Simulation summary

a (001) superlattice of perovskite SrTiO3 and BaTiO3, 3 and 1 cation planes in turn, stress-free, space group Pc, pseudocubic axes a ≤ b, single domain at 0 K and fixed strain | LDA (remark: the same calculation in r2SCAN+rVV10 missed its lab check; a very soft mode makes the permittivity uncertain normal to the layers; functionals disagree over twofold along one direction; the cell is polar, so this may be a frozen ferroelectric's response; its symmetry isn't settled; omits the quantum motion that keeps real SrTiO3 non-polar) | static relative permittivity εr (lowest principal value) 250 | middle eigenvalue of the static dielectric tensor 402 | static dielectric constant εs (largest principal component) 650
rutile-structured TiO₂ with Ti-site Ge substitution (1 in 8 f.u.), (110) thin film strained to match RuO₂ in plane, Cm phase, a ≤ b in the ideal rutile setting, single-domain state at 0 K, clamped (constant strain) | r2SCAN+rVV10 with PBEsol's Born charges and ε∞ (remark: this method missed its lab check; a very soft mode makes the permittivity uncertain normal to the film; for one orientation of the dopants; the cell is polar, so this may be a frozen ferroelectric's response; undoped rutile TiO2 comes out much too soft) | static relative permittivity εr (lowest principal value) 191 | middle eigenvalue of the static dielectric tensor 235 | static dielectric constant εs (largest principal component) 329
Ruddlesden-Popper Sr3Ti2O7 with 1 Zr for Ti in 2 formula units, stress-free, space group C2, the ideal Ruddlesden-Popper cell's axes a ≤ b, single domain at 0 K and fixed strain | LDA (remark: the same calculation in r2SCAN+rVV10 missed its lab check; functionals disagree over twofold along one direction; the cell is polar, so this may be a frozen ferroelectric's response; its symmetry isn't settled) | static relative permittivity εr (lowest principal value) 25.7 | middle eigenvalue of the static dielectric tensor 131 | static dielectric constant εs (largest principal component) 138
Mg-doped rutile TiO₂ with 1 Mg replacing Ti and 1 O vacancy per 8 formula units, single-domain (110) thin film coherent with RuO₂, at 0 K and constant strain, energetically preferred among sampled configurations, P1 structure, axes a ≤ b of the rutile parent cell | r2SCAN+rVV10 with PBEsol's Born charges and ε∞ (remark: this method missed its lab check; for one orientation of the dopants; the cell is polar, so this may be a frozen ferroelectric's response; undoped rutile TiO2 comes out much too soft) | static relative permittivity εr (lowest principal value) 66.9 | middle eigenvalue of the static dielectric tensor 93.4 | static dielectric constant εs (largest principal component) 218
rutile-structured TiO₂ with Ti-site Zr substitution (1 in 8 f.u.), (110) film at +2% biaxial strain, space group Cm, the ideal rutile cell's axes a ≤ b, single domain at 0 K and fixed strain | GGA-PBEsol (remark: the same calculation in r2SCAN+rVV10 missed its lab check; functionals disagree on how polar it is; for one orientation of the dopants; the cell is polar, so this may be a frozen ferroelectric's response; undoped rutile TiO2 comes out much too soft) | static relative permittivity εr (lowest principal value) 88.8 | middle eigenvalue of the static dielectric tensor 99.9 | static dielectric constant εs (largest principal component) 289
a (110) superlattice of perovskite SrTiO3 and SrHfO3, 1 and 1 cation planes in turn, stress-free, space group P21, pseudocubic axes a ≤ b, single domain at 0 K and fixed strain | r2SCAN+rVV10 with PBEsol's Born charges and ε∞ (remark: this method missed its lab check; the cell is polar, so this may be a frozen ferroelectric's response; omits the quantum motion that keeps real SrTiO3 non-polar) | static relative permittivity εr (lowest principal value) 25.4 | middle eigenvalue of the static dielectric tensor 38.9 | static dielectric constant εs (largest principal component) 50.8
rutile TiO2 with 2 Al for Ti and 1 O vacancy in 16 formula units, lowest arrangement found, (100) film at +1% biaxial strain, space group P1, the ideal rutile cell's axes, single domain at 0 K and fixed strain | GGA-PBEsol (remark: the same calculation in r2SCAN+rVV10 missed its lab check; the rutile cell can't hold a distortion that may lower it; the cell is polar, so this may be a frozen ferroelectric's response; undoped rutile TiO2 comes out much too soft) | static relative permittivity εr (lowest principal value) 73.1 | middle eigenvalue of the static dielectric tensor 115 | static dielectric constant εs (largest principal component) 129
8-formula-unit anatase TiO₂ supercell with 4 Te substituted for Ti, one SQS realization, zero-stress geometry, s.g. P1, axes in the parent anatase setting with a ≤ b, fixed-cell monodomain response at 0 K | r2SCAN+rVV10 with PBEsol's Born charges and ε∞ (remark: this method missed its lab check; the anatase cell is partly reconstructed; functionals give different forms of the anatase cell; the cell is polar, so this may be a frozen ferroelectric's response) | static relative permittivity εr (lowest principal value) 21.1 | middle eigenvalue of the static dielectric tensor 25.4 | static dielectric constant εs (largest principal component) 45.1
rock-salt MgO with 1 Be for Mg in 16 formula units, (111) film clamped to the lattice of VN, space group Cm, pseudocubic axes a ≤ b ≤ c, single domain at 0 K and fixed strain | LDA (remark: the same calculation in r2SCAN+rVV10 missed its lab check; r2SCAN+rVV10 misses the rise in permittivity seen in real (Be,Mg)O films) | static relative permittivity εr (lowest principal value) 9.00 | middle eigenvalue of the static dielectric tensor 9.12 | static dielectric constant εs (largest principal component) 10.2
Ba₃Hf₂O₇ (Ruddlesden-Popper), (001) film at +2% biaxial strain, space group Cmcm, the ideal Ruddlesden-Popper cell's axes a ≤ b, single domain at 0 K and fixed strain | GGA-PBEsol (remark: not checked against measurements; functionals give different space groups) | static relative permittivity εr (lowest principal value) 20.8 | middle eigenvalue of the static dielectric tensor 62.9 | static dielectric constant εs (largest principal component) 81.8
TiO₂ (anatase), monodomain C2/c phase under +3% (112) epitaxial strain, ideal anatase axes chosen so that a ≤ b, 0 K, lattice vectors fixed | GGA-PBEsol (remark: the same calculation in r2SCAN+rVV10 missed its lab check) | static relative permittivity εr (lowest principal value) 31.1 | middle eigenvalue of the static dielectric tensor 70.3 | static dielectric constant εs (largest principal component) 84.1
rutile-structured TiO₂ with Ti-site Hf substitution (1 in 8 f.u.), (110) film clamped to the lattice of IrO2, space group Imm2, the ideal rutile cell's axes a ≤ b, single domain at 0 K and fixed strain | r2SCAN+rVV10 with PBEsol's Born charges and ε∞ (remark: this method missed its lab check; functionals give different space groups; for one orientation of the dopants; the cell is polar, so this may be a frozen ferroelectric's response; undoped rutile TiO2 comes out much too soft) | static relative permittivity εr (lowest principal value) 123 | middle eigenvalue of the static dielectric tensor 267 | static dielectric constant εs (largest principal component) 465
Ruddlesden-Popper Sr3Ti2O7, (001) film at +2% biaxial strain, space group Fmm2, the ideal Ruddlesden-Popper cell's axes a ≤ b, single domain at 0 K and fixed strain | r2SCAN+rVV10 with PBEsol's Born charges and ε∞ (remark: this method missed its lab check; functionals give different space groups; the cell is polar, so this may be a frozen ferroelectric's response) | static relative permittivity εr (lowest principal value) 23.6 | middle eigenvalue of the static dielectric tensor 91.1 | static dielectric constant εs (largest principal component) 179
LaScO₃ in its perovskite form, 0% biaxial strain in the (001) film plane, Pnma symmetry, pseudocubic axes a ≤ b, one domain, cell shape and volume fixed, 0 K | r2SCAN+rVV10 with PBEsol's Born charges and ε∞ (remark: not checked against measurements) | static relative permittivity εr (lowest principal value) 28.7 | middle eigenvalue of the static dielectric tensor 30.1 | static dielectric constant εs (largest principal component) 30.5
Al-doped rutile TiO₂ with 2 Al replacing Ti and 1 O vacancy per 8 formula units, lowest-energy configuration found, (101) film under -2% biaxial strain, space group P1, ideal rutile axes, single domain, 0 K, constant strain | LDA (remark: the same calculation in r2SCAN+rVV10 missed its lab check; undoped rutile TiO2 comes out much too soft) | static relative permittivity εr (lowest principal value) 26.8 | middle eigenvalue of the static dielectric tensor 39.0 | static dielectric constant εs (largest principal component) 60.8
LaAlO₃ in its perovskite form, stress-free, space group Imma, pseudocubic axes a ≤ b ≤ c, single domain at 0 K and fixed strain | r2SCAN+rVV10 with PBEsol's Born charges and ε∞ (remark: its symmetry isn't settled) | static relative permittivity εr (lowest principal value) 25.3 | middle eigenvalue of the static dielectric tensor 26.0 | static dielectric constant εs (largest principal component) 27.4